Calculated properties

[harmonic transition-state theory on r2SCAN+rVV10//rev-vdW-DF2] surface reaction SiCl₄_ad → SiCl₃_ad + Cl_ad on Si-terminated Mo₃Si(110) in the presence of 11.8 coadsorbed N per nm², 1.35 nm² cell (remark: the same calculation in rev-vdW-DF2 missed its lab check on clean surfaces' barriers; the layer has a lower arrangement that the search missed; the surface itself rearranges; counts from the reactant's rearranged layer; may include a further rebuilding of the surface): common logarithm of the reaction probability per surface collision from the gas phase at 300 °C, layer blocking not included = -2.6
[r2SCAN on HSE06 geometries] monoclinic zirconium(IV) oxide, defect pair of substitutional lanthanum on the zirconium site and substitutional carbon on the oxygen site, charge 0, spin 1/2, on the O site with 4 Zr at a mean 2.21 Å, about C1 symmetry, nucleus: Zr with 6 O at 2.03 to 2.22 Å and 1 C at 2.54 Å, 2.54 Å from the atom with the most spin (remark: the isotropic part lacks core polarization; in a test radical the isotropic part was over 25% off the all-electron value): axial hyperfine parameter b of ⁹¹Zr (defined by A∥ = a + 2b) = -11.9 MHz
[binary-encounter-Bethe (BEB) theory on G0W0 levels//ωB97X-D3(BJ)] gaseous GaO(OH), name: hydroxooxogallium (remark: this method missed its lab check): maximum total electron-impact ionization cross section = 6.84 Å²
[r2SCAN+rVV10 on r2SCAN geometries] LiTaO3 [R3c], cleavage on the (10-11) plane, LiNbO3-type structure, a corrugated cut whose sides interlock by 0.60 Å, with O outermost on both sides (remark: not checked against measurements; this cut was chosen for its relaxed work, and a flat one may break fewer bonds): maximum traction under rigid separation (estimated at the r2SCAN peak-traction opening) = 36.6 GPa
[r2SCAN] 2H-tungsten(IV) selenide, defect pair of the hydrogen interstitial and substitutional oxygen on the selenium site, 2H polytype, at the measured lattice, charge 0, C3v symmetry, local vibrational mode: the highest of 4, mainly a stretch of O-H (remark: a nearby empty level may soften the modes too much): harm. freq. = 3314 cm⁻¹, vibrational wavenumber in the harmonic approximation using a cell with 72 sites and a single k point = 3229 cm⁻¹, harmonic LVM frequency ω after D-for-H substitution at the defect = 2415 cm⁻¹, harmonic LVM frequency with the defect's ¹⁶O replaced by ¹⁸O = 3303 cm⁻¹
[r2SCAN on HSE06 geometries] cubic gallium monophosphide, substitutional tungsten on the gallium site, charge +1, spin 1, about Td symmetry, nucleus: Ga with 4 P at 2.35 to 2.40 Å, 3.89 Å from the atom with the most spin, mean of 12 alike: spin density integrated over the atom's Voronoi cell = 0.026 electrons
[r2SCAN+rVV10] AlN (amorphous), reaction Al-N + CH3OH → Al-OCH3 + H-N of one molecule with one Al-N bond, at one 1.92 Å bond picked as typical, with the attacked Al bonded to 4 N, and the leaving N to 4 Al at angles of 102°, 106° and 124° to the bond (remark: a learned potential made the glass): calculated Γ-point band gap of the cell before the molecule is introduced = 2.92 eV
[harmonic transition-state theory on RPBE//rev-vdW-DF2] reaction Al(N(CH3)2)(acac)* → Al(acac)* + N(CH3)2* on Al-terminated NiAl(100), acac: acetylacetonate: lg(k_fwd/s⁻¹) at 200 °C = 0.3, lg(k_fwd/s⁻¹) at 300 °C = 2.5, lg(k_fwd/s⁻¹) at 400 °C = 3.9, lg(k_rev/s⁻¹) at 300 °C, site-normalised, unit coverages = 6.4
[harmonic transition-state theory on r2SCAN+rVV10//rev-vdW-DF2] CHNH₂* → CHNH* + H* on θ-CuAl₂(101) (Al/Cu-terminated) (remark: the same calculation in rev-vdW-DF2 missed its lab check on barriers): lg(k_fwd/s⁻¹) at 200 °C = 4.1, lg(k_fwd/s⁻¹) at 300 °C = 5.7, lg(k_fwd/s⁻¹) at 400 °C = 6.9, lg(k_rev/s⁻¹) at 300 °C, site-normalised, unit coverages = 0.9
[r2SCAN+rVV10] shorted parallel-plate capacitor made of (0001)-oriented WZ Al₀.₆₇Sc₀.₃₃N and (111)-oriented, titanium-terminated TiN electrodes, 8 cation planes thick, ordered alloy with zigzag chains of the rarer cation, rock-salt TiN strained to fit the film, abrupt single-domain model, with 1 N removed and 1 O added for each outermost cation at its top interface, polarized toward the top interface, at the interface that the polarization points away from (remark: not checked against measurements; the electrode is strained by up to 5.6%): areal density of contacts between nitrogen in the film and titanium in the electrode = 25.3 per nm², minimum d(N–Ti) across the interface (film N, electrode Ti) = 2.26 Å, average N(film)–Ti(electrode) contact distance = 2.32 Å, areal density of contacts between aluminum in the film and titanium in the electrode = 14.5 per nm², minimum d(Al–Ti) across the interface (film Al, electrode Ti) = 2.62 Å, average Al(film)–Ti(electrode) contact distance = 2.86 Å
[r2SCAN] amorphous indium-zinc oxide (1:1 In:Zn), Zn atom (bonded to 4 O; 2.60 Å from the defect) at interstitial H (charge -1; as a hydroxyl; nearest metals Zn at 2.6 Å, Zn at 2.6 Å, In at 2.7 Å, In at 2.7 Å and Zn at 3.0 Å) (remark: such values missed their lab check; a learned potential made the glass; it may ionize in a larger cell; metals trap two of the electrons, and in HSE06 such forms are almost never as stable as charge +1; includes a lasting rearrangement of the glass): ⁶⁷Zn quadrupole coupling C_Q (eQV_zz/h) = 19.5 MHz, quadrupole asymmetry parameter η = 0.80
[r2SCAN+rVV10] reconstructed fluorinated monoclinic HfO₂(-111) surface bearing F, after adsorption of 1.5 HF/nm², 1.31 nm² cell (remark: a rebuilt layer, which a real surface needn't reach): vacuum potential energy step change from the unmodified surface, relative to the deep-slab potential = -0.28 eV
[r2SCAN] amorphous Ga-Zn oxide (Ga:Zn = 5:1), O atom (bonded to 3 Ga; 3.25 Å from the defect) at interstitial H (charge -1; as a hydroxyl; nearest metals Zn at 2.3 Å, Ga at 2.3 Å, Ga at 2.4 Å, Ga at 2.7 Å and Ga at 3.0 Å) (remark: not checked against measurements; a learned potential made the glass; metals trap two of the electrons; includes a lasting rearrangement of the glass; without the cell's charged background, about 0.2 eV higher per unit of positive charge; with the core hole its sign may differ): O 1s BE shift (initial state only) vs. mean O BE of the defect-free film = -0.46 eV, initial-state O 1s core-level shift (CLS) from the same atom's binding energy in the pristine structure = -0.10 eV
[PBEsol on HSE06 geometries] diamond-cubic germanium [Fd-3m, No. 227], defect pair of phosphorus at a substitutional site and bismuth at a substitutional site, at the measured lattice, charge +1, spin 1/2, about Cs symmetry, nucleus: Ge with 3 Ge at 2.42 to 2.44 Å and 1 Bi at 2.70 Å, 4.52 Å from the atom with the most spin, mean of 2 alike (remark: this charge is never the stable one): spin density integrated over the atom's Voronoi cell = 0.065 electrons
[harmonic transition-state theory on rev-vdW-DF2] the reaction Pt(MeCp)(CH3)3* → Pt(cyclo[C(CH2)CHCHCHCH])(CH3)3* + H* on Pt(111) (remark: this method missed its lab check on barriers; an adsorbate's ring lies on the surface, and has nearly left its metal): lg(k_rev/s⁻¹) at 300 °C, site-normalised, unit coverages = -3.5
[r2SCAN] zircon (ZrSiO₄), substitutional cadmium on the silicon site: QTAIM charge of the Cd atom with the defect in the +2 charge state = 1.27 e, QTAIM charge of the Cd atom with the defect in the +1 charge state = 1.27 e, QTAIM charge of the Cd atom with the defect in the -1 charge state = 1.40 e, QTAIM charge of the Cd atom with the defect in the -2 charge state = 1.28 e
[HSE06] a-Al₂O₃ on a-InGaZn₄O₇, added N atom (bonded to 1 O at 1.54 Å and 3 Al at 1.89 to 1.96 Å; 5.3 Å into the amorphous Al2O3 from the interface) at an O vacancy with added N (charge +1; 5.3 Å into the amorphous Al2O3 from the interface) in a stack (remark: one small model of the interface): q_IAO(N) in the ground state = -0.67 e
[r2SCAN] amorphous Ga-Zn oxide (Ga:Zn = 1:2), O atom (bonded to 3 Ga; 3.97 Å from the defect) at interstitial H (charge +1; as a hydroxyl; nearest metals Ga at 2.5 Å, Zn at 2.5 Å, Zn at 2.8 Å, Ga at 3.0 Å and Zn at 3.3 Å) (remark: such values missed their lab check; a learned potential made the glass; includes a lasting rearrangement of the glass): NQCC C_Q for ¹⁷O = 6.33 MHz, quadrupole asymmetry parameter η = 0.32
[r2SCAN molecular dynamics] Si(100)-(2×1) with F-saturated dimers (1 F on each dimer Si), one impact of a neutral 75 eV Ar atom, incident along the normal, aimed at a point 0.1 Å from the middle of the widest gap between the top atoms, on a line that passes 1.89 Å from Si 1.2 Å below the top and 0.15 Å from Si 2.5 Å below the top, slab at 0 K, depths below the host's highest atom, negative above it (remark: one trajectory, not a mean): increase in potential energy at t = 504.9 fs = 14.16 eV
[HSE06 ΔSCF on r2SCAN geometries] amorphous In-Ga-Zn-O (In:Ga:Zn = 1:3:6), O atom (of a hydroxyl; neighbours Ga at 1.92 Å (which has 3 O), Zn at 2.09 Å (4 O), Zn at 2.11 Å (4 O); H at 0.984 Å; 0.98 Å from the defect) at an O vacancy holding two H (charge +2; as one H on metal and a hydroxyl; the missing O was bonded to 1 Ga and 3 Zn; nearest metals Ga at 1.6 Å, Zn at 2.1 Å, Zn at 2.1 Å, Zn at 2.6 Å and In at 3.4 Å) (remark: a learned potential made the glass; without the cell's charged background, about 0.2 eV higher per unit of positive charge): O 1s core-level binding energy shift relative to the O average in the defect-free film = 2.12 eV
[r2SCAN+rVV10] anatase-phase TiO₂ in which 3 Ta and 1 Li replace Ti atoms in a cell of 16 formula units, lowest arrangement found, stress-free, space group Pmm2, the ideal anatase cell's axes a ≤ b (remark: not checked against measurements): a-axis lattice constant = 3.796 Å, cell length b = 3.823 Å, cell parameter along the c axis = 9.577 Å, volume per formula unit = 34.74 Å3
[r2SCAN ΔSCF] amorphous In-Ga-Zn oxide (In:Ga:Zn = 5:1:3), Zn atom (neighbours O at 1.96, 1.97 and 2.01 Å; H at 1.66 Å; nearest metal Zn at 2.75 Å; 1.66 Å from the defect) at an O vacancy holding one H (charge -1; as H on metal; the missing O was bonded to 2 In and 2 Zn; nearest metals Zn at 1.7 Å, Zn at 2.0 Å, In at 2.3 Å, In at 2.4 Å and Ga at 3.5 Å) (remark: not checked against measurements; a learned potential made the glass; it may ionize in a larger cell; metals trap two of the electrons, and in HSE06 such forms are almost never as stable as charge +1; without the cell's charged background, about 0.2 eV higher per unit of positive charge): Zn 2p core-level binding energy shift relative to the Zn average in the defect-free film = 0.69 eV
[PBEsol] α-cristobalite SiO2(101) with 4.9 single silanols per nm², band of the O-H stretch of weakly hydrogen-bonded OH bonded to Si (2 modes per cell) at the reacting site before the step Zn-O-H* + HfCl4 → Zn-O-HfCl3* + HCl (earlier: ZnMe2 binds at O-H and loses Me as CH4, then H2O replaces the grafted group's Me with OH, releasing CH4), 1.6 nm² cell (remark: not checked against measurements): IR intensity per cell with the field normal to the surface = 30 km/mol
[r2SCAN] Ga vacancy point defect near the junction of GaN(0001) and Al₀.₂₅Ga₀.₇₅N lattice-coherent with it in the plane, 1.0 Å into the GaN from interface 1, the Ga face, (0001), of GaN against Al0.25Ga0.75N, at a site bonded to 4 N (remark: one site in one model; the same calculation in HSE06 missed its lab check): ε(0/-1) − E_VBM, GaN = 0.94 eV, ε(-1/-2) − E_VBM, GaN = 1.33 eV, ε(-2/-3) − E_VBM, GaN = 1.74 eV
[ωB97M-V//ωB97X-D3(BJ)] gas-phase dissociation TaO(OH)(OtBu)2⁻ (in loosely held pieces) → TaO(OtBu)2 + OH⁻ (remark: not checked against measurements; the ion is at best metastable): dissociation energy D_0 = 3.74 eV
[r2SCAN+rVV10] LiF(100), ligand transfer F* + HI → I* + HF, which hands I to a top Li atom (originally bonded to 5 F), 1.18 nm² cell (remark: not checked against measurements): E_ads before reaction (negative = bound) = -0.26 eV
[rev-vdW-DF2//r2SCAN+rVV10] otherwise H-covered diamond(001)-2×1, reaction BH2* → BH* + H* (decomposition of an adsorbed fragment; the group's H moves to a surface C atom that is bonded to its site) at the two atoms of one dimer (C-BH2 and bare C), 1.01 nm² cell (remark: r2SCAN+rVV10 missed its lab check on barriers; the surface rearranged as it relaxed): Ea = 1.13 eV
[r2SCAN-D4/SMD//B3LYP-D4 with 12 explicit outer waters] the aqueous equilibrium [Ce(C2H6O7P2)(OH)(H2O)5]⁺ ⇌ [Ce(C2H5O7P2)(OH)(H2O)4] + H2O + H⁺, ligand, in any protonation state: 1-hydroxyethane-1,1-diphosphonate (remark: the same calculation in ωB97M-V/SMD missed its lab check; the method's mean absolute error on like measurements is 2.6 log units): acid dissociation constant (pKa) at 25 °C = -4.7
[PBE0-D3(BJ)/SMD//B3LYP-D4] reaction of HF₂⁻(aq) with the low-k SiOCH model cluster Si(OH)₃-CH₃ that cleaves the Si–C bond, 2 further explicit waters, etchant at 1 mol/L, associative path (remark: this method missed its lab check; the change with temperature is unreliable): log10 of the Eyring rate constant per bond (s⁻¹) at 80 °C and 1 M etchant = -11.4
[HSE06 + transition-state theory with a kT/h prefactor] an N dangling bond (backed by two Si) near the interface of Si3N4 on the polar faces of Al0.25Ga0.75N, 2.7 Å into the amorphous Si3N4 from interface 1, the metal face, (0001), of Al0.25Ga0.75N against Si3N4, total charge +1, reaction: among the atoms of N-H + H on an anion, a step that breaks Al-H, N-H and N-H and forms H-H and N-H (remark: one path at one site in one model; a more direct path may be much lower; not checked against measurements): base-10 logarithm of the zero-point-corrected forward rate in s⁻¹ at 125 °C = -14.5, base-10 logarithm of the zero-point-corrected forward rate in s⁻¹ at 400 °C = -3.1, log10 kr (s⁻¹, ZPE-corrected, T = 125 °C) = -14.1, log10 kr (s⁻¹, ZPE-corrected, T = 400 °C) = -2.8
[r2SCAN with half a core hole] amorphous In-Ga-Zn-O (In:Ga:Zn = 1:1:2), O atom (neighbours Zn at 1.85 Å (which has 3 O), Zn at 2.02 Å (4 O), Zn at 2.02 Å (4 O), In at 2.14 Å (5 O)), defect-free, quenched sample 7, rearranged to a lower form, 1 eV broadening, energy scale calibrated to ZnO's measured peak (remark: not checked against measurements; a learned potential made the glass): absolute height of the 1st of 3 peaks in the oxygen K-edge absorption spectrum = 0.96 Mb, O K-edge absorption cross section at the 2nd of 3 peaks = 1.11 Mb, peak absorption cross section σ_peak at the oxygen K edge (3rd peak out of 3) = 0.62 Mb
[PBEsol on rescaled r2SCAN geometries (VASP)] BP (boron monophosphide) [F-43m, No. 216], interstitial lithium at a coherent (111) twin boundary, a rotation twin, charge +1, relative to its lowest site in the bulk on the polar fault's lower-energy side (remark: not checked against measurements; uncertain by about 0.005 eV from the potential step across the fault): relative energy of the site coordinated by 3 B and 3 P atoms, 0.1 Å from the fault centre towards the anion-terminated face = -0.002 eV